Calculated properties

| crystal | space group | theory | largest atomic spin magnetic moment [Bohr magnetons] |
|---|---|---|---|
| MnVAlSn2 | Cmce | DFT-PBE | 2.620 |